| Formula | Space group | Case | Functional | Computed Kane energy at the minimum direct band gap [eV] |
|---|---|---|---|---|
| In3AlP4 | I-42m | gap: HSE06, wavelength: 589, thickness: 500 | r2SCAN | 8.97 |